Q: What does r2SCAN+U+rVV10 give for thallium calcium iron bromide (TlCaFeBr₅) (No. 15)?
A: The maximum spin moment within an atomic sphere is 3.56 μ_B.

Task: estimate the r²SCAN result for intermetallic Hf₂MnRu (No. 123).
Answer: maximum spin moment within an atomic sphere 2.81 μ_B